First-principles data

| formula | space group | theory | E_f [eV per atom] |
|---|---|---|---|
| Hf2GeSiO8 | Pm | DFT (PBEsol) | -2.8 |